1. HfO2/SiO2 (both amorphous) between (001)-oriented TiN electrodes with O added at an areal density of 1.7 nm⁻², added O atom (bonded to 1 Ti at 2.02 Å and 2 Hf at 2.08 to 2.09 Å; 2.0 Å into the amorphous HfO2 from the electrode's outer plane) at interstitial O (2.0 Å into the amorphous HfO2 from the electrode's outer plane) in a stack: LAK ΔSCF on r2SCAN geometries (remark: atoms' shifts narrowly missed their lab check; one small model of the interface; includes a wider rearrangement of the stack; atoms move off their sites; the shift's zero is unsure by a few tenths of an eV) O 1s binding energy minus its average over sites 3 to 5.5 Å from the metal in amorphous HfO2 without the defect -0.78 eV
2. gas-phase reaction CoCp(CO)2 + SiH(NH2)3 → CoH(CO)2 + Si(NH2)3(cyclo[CHCHCHCHCH]), second reactant: a molecular model of a hydride on nitride; surface modeled: silicon nitride: r2SCAN-D4//ωB97X-D3(BJ) (remark: not checked against measurements) reaction enthalpy ΔHr (298 K) 232.7 kJ/mol